C2H5F6N2Sb [P21/c] by DFT-LDA → me* 1.44 m₀
CoPtIr2Si4 [Pm] by r²SCAN+rVV10 (remark: doubtful: it includes the strain energy of another functional's geometry) → formation energy -0.67 eV atom⁻¹
CaCoFeGe2 [I-4m2] by r2SCAN meta-GGA (remark: doubtful) → volume 16.8 Å3/atom
RuIr2Co2 [P-3m1], spins 120° spiral by DFT (PBEsol) → net magnetic moment μ 0.00 μB per atom